Q: What does DFT (PBEsol) give for brannerite-type manganese(II) metavanadate [No. 12]?
A: The avg. NN distance at the Mn site (2 neighbors) is 1.978 angstrom.